Simulation summary

Task: estimate the PET-MAD (a learned potential) result for O hopping along Si²⁺-O-Si⁴⁺ at a Si(001)/SiO2 interface, model B (across 22: Si-O-Si 151°).
Answer: E_form vs. the atom in crystalline Si 4.07 eV and migration barrier 0.802 eV

Q: What does PET-MAD (a learned potential) give for the Si²⁺–O–Si³⁺ pathway for phosphorus migration across bridge 28 (Si–O–Si = 144°) at the model C Si(110)–SiO2 interface?
A: The E_form vs. the atom in crystalline Si is 3.02 eV and the E_final − E_initial for the jump is 0.544 eV.

Task: estimate the HSE06 result for the Ge jump along the O-Si⁴⁺-O unit around site 12 (Si-O-Si bond angles of 128° and 127°) in model D of the Si(110)-SiO2 interface.
Answer: E_form vs. the atom in crystalline Si 3.88 eV, E_final − E_initial for the jump 0.951 eV and migration barrier 2.86 eV

Task: estimate the PET-MAD (a learned potential) result for B hopping along Si⁰-Si²⁺-O at a Si(001)/SiO2 interface, model A (entry 55: Si-Si 2.37 Å, Si-O-Si 148°).
Answer: E_form vs. the atom in crystalline Si 3.71 eV and E_final − E_initial for the jump -2.49 eV

Task: estimate the r²SCAN (CP2K, on a learned potential's structure) result for Si hopping along Si⁰-Si²⁺-O at a Si(001)/SiO2 interface, model A (entry 4: Si-Si 2.37 Å, Si-O-Si 126°) at +1.0% strain.
Answer: E_form vs. the atom in crystalline Si 4.05 eV and migration barrier 0.319 eV

Q: What does PET-MAD (a learned potential) give for C hopping along Si²⁺-O-Si⁴⁺ at a rough Si(001)/SiO2 interface (across 26: Si-O-Si 159°)?
A: The E_form vs. the atom in crystalline Si is 3.98 eV, the E_final − E_initial for the jump is 0.137 eV and the migration barrier is 0.137 eV.

Q: What does PET-MAD (a learned potential) give for Sb migration along Si²⁺–O–Si²⁺ at the Si(001)/SiO2 interface under -5.0% strain (model A, across site 14, Si–O–Si angle 142°)?
A: The E_form vs. the atom in crystalline Si is 3.38 eV and the migration barrier is 0.233 eV.

Q: What does HSE06 give for C migration along the NH–Si⁴⁺–O path (NH replacing O) at the Si(110)/SiO2 interface under -3.5% strain (model A, around site 17, Si–O–Si angles of 135° and 117°)?
A: The E_form vs. the atom in crystalline Si is 3.27 eV and the E_final − E_initial for the jump is 1.83 eV.

Q: What does PET-MAD (a learned potential) give for the Si⁰–Sn–O diffusion pathway of B, with Sn substituted for Si²⁺, in Si(001)/SiO2 interface model A (entry 32: Si–Si distance 2.36 Å, Si–O–Si angle 142°)?
A: The E_form vs. the atom in crystalline Si is 2.61 eV and the E_final − E_initial for the jump is -0.759 eV.

Q: What does r²SCAN (CP2K, on a learned potential's structure, spin orbit: False) give for arsenic diffusion via O-Si⁴⁺-O around site 3 in thick SiO2/Si(001) interface model F strained by +4.0% (Si-O-Si bond angles of 122° and 130°)?
A: The E_form vs. the atom in crystalline Si is 4.28 eV and the E_final − E_initial for the jump is -2.89 eV.

Q: What does HSE06 give for N transfer between bridging O atoms on the same Si⁴⁺ (Si–O–Si angles 128° and 128°) around site 40 in a-SiO2 model A?
A: The E_form vs. the atom in crystalline Si is 3.63 eV, the E_final − E_initial for the jump is -1.12 eV and the migration barrier is 2.14 eV.

Task: estimate the PET-MAD (a learned potential) result for Ge hopping along Ge(for Si²⁺)-O-Hf(for Si²⁺) at a Si(110)/SiO2 interface, model A (across 24: Si-O-Si 146°) at -0.1% strain.
Answer: E_form vs. the atom in crystalline Si 0.941 eV and E_final − E_initial for the jump 0.425 eV

Q: What does PET-MAD (a learned potential) give for Si hopping along O-Si⁴⁺-Ge(for O) at a Si(110)/SiO2 interface, model D (around 12: Si-O-Si 128° and 127°)?
A: The E_form vs. the atom in crystalline Si is 3.29 eV and the E_final − E_initial for the jump is -2.00 eV.

Q: What does PET-MAD (a learned potential) give for the Ge hop along O–Sn_Si–O at Si(001)/SiO2 (model A, site 1, Sn at the Si⁴⁺ position, θ(Si–O–Si) = 118°, 132°) at strain ε = +5.0%?
A: The E_form vs. the atom in crystalline Si is 0.514 eV and the E_final − E_initial for the jump is 0.955 eV.

Task: estimate the HSE06 (VASP, on a learned potential's structure, mesh: 2) result for Si hopping along C(for Si²⁺)-NH(for O)-Si⁴⁺ at a Si(001)/SiO2 interface, model A (across 19: Si-O-Si 144°).
Answer: E_form vs. the atom in crystalline Si 2.09 eV and E_final − E_initial for the jump 1.43 eV

Q: What does PET-MAD (a learned potential) give for an atom of sulfur moving across linkage 15 (Si²⁺-O-Si⁴⁺, bond angle of 142 degrees) in model A of the interface between Si(001) and SiO2?
A: The E_form vs. the atom in crystalline Si is 1.71 eV and the migration barrier is 0.919 eV.

Q: What does HSE06 give for O hopping along Ge(for Si⁴⁺)-SiH2(for O)-Si⁴⁺ in amorphous SiO2, model C (across 48: Si-O-Si 166°) at +2.0% strain?
A: The E_form vs. the atom in crystalline Si is -0.0335 eV and the E_final − E_initial for the jump is -0.680 eV.

Task: estimate the PET-MAD (a learned potential) result for Bi hopping along Ge(for Si³⁺)-O-Si⁴⁺ at a Si(111)/SiO2 interface, model A (across 33: Si-O-Si 149°) at -3.8% strain.
Answer: E_form vs. the atom in crystalline Si 1.98 eV and E_final − E_initial for the jump 5.13 eV

Task: estimate the PET-MAD (a learned potential) result for As migration along Si³⁺–O–Ge (Ge substituting for Si³⁺) at the Si(001)/SiO2 interface (model B, across bridge 6, Si–O–Si angle 137°).
Answer: E_form vs. the atom in crystalline Si 4.69 eV and E_final − E_initial for the jump -0.643 eV

Q: What does PET-MAD (a learned potential) give for O hopping along Si³⁺-S(for O)-Ge(for Si⁴⁺) at a Si(001)/SiO2 interface, model A (across 2: Si-O-Si 124°)?
A: The E_form vs. the atom in crystalline Si is 1.76 eV and the migration barrier is 1.47 eV.

Q: What does HSE06 (VASP, on relaxed structures, arrangements: 3) give for P hopping along Ge(for Si³⁺)-O-Si⁴⁺ at a Si(001)/SiO2 interface, model B (across 2: Si-O-Si 125°) at -1.2% strain?
A: The E_form vs. the atom in crystalline Si is 3.16 eV and the E_final − E_initial for the jump is 1.34 eV.

Task: estimate the HSE06 result for the O atom migrating along the Si(II)–NH–Si(IV) linkage, where NH occupies the O position, in model B of the interface between Si(001) and SiO2 strained by +1.5% (across 22, 151° Si–O–Si angle).
Answer: E_form vs. the atom in crystalline Si 2.37 eV and migration barrier 1.67 eV

Q: What does PET-MAD (a learned potential) give for Si hopping along Ge(for Si³⁺)-O-Hf(for Si⁴⁺) at a Si(110)/SiO2 interface, model A (across 1: Si-O-Si 125°) at -0.1% strain?
A: The E_form vs. the atom in crystalline Si is 2.38 eV and the E_final − E_initial for the jump is 1.59 eV.

Q: What does PET-MAD (a learned potential) give for Si hopping along Si⁰-C(for Si³⁺)-O at a Si(110)/SiO2 interface, model G (entry 7: Si-Si 2.42 Å, Si-O-Si 128°) at -4.0% strain?
A: The E_form vs. the atom in crystalline Si is 1.69 eV and the E_final − E_initial for the jump is -0.878 eV.